Calculated properties

AgCuAsO4 [I-4, tetragonal]; r²SCAN; largest atomic spin magnetic moment 0.660 Bohr magnetons
TiVO4 [C2/m, monoclinic]; PBEsol+SOC; largest atomic spin magnetic moment 0.891 Bohr magnetons; largest orbital moment magnitude on any atom 0.017 Bohr magnetons
Co2Ge3O8 [C2/m, monoclinic]; optPBE-vdW; largest atomic spin magnetic moment 2.577 Bohr magnetons
copper(II) orthovanadate [P21/c, monoclinic]; BEEF-vdW (remark: not the ground state); largest atomic spin magnetic moment 0.586 Bohr magnetons
NiVO4(001) slab [C2/m, monoclinic], 12.0 Å slab; HISS; largest atomic spin magnetic moment 1.043 Bohr magnetons
NdTlMo2O8 [P4/nnc, tetragonal]; PBEsol; largest atomic spin magnetic moment 2.887 Bohr magnetons
Hf2WIrO8 [Cmmm, orthorhombic]; AM05 (remark: doubtful); largest atomic spin magnetic moment 0.123 Bohr magnetons
SrV2O5 [Pmmn]; r²SCAN+rVV10; largest atomic spin magnetic moment 0.762 Bohr magnetons
Mg5MnS6 [C2/m, monoclinic]; LDA+U; largest atomic spin magnetic moment 4.520 Bohr magnetons
AcCuTeO6 [P312, trigonal]; BEEF-vdW; largest atomic spin magnetic moment 0.889 Bohr magnetons
Nd2Pt2O7 [Fd-3m]; PBEsol+SOC (remark: doubtful); largest atomic spin magnetic moment 2.767 Bohr magnetons; largest orbital moment magnitude on any atom 1.836 Bohr magnetons
CsYMnBr6(11-20) slab [P312, trigonal], 14.0 Å slab; HSE06; largest atomic spin magnetic moment 4.671 Bohr magnetons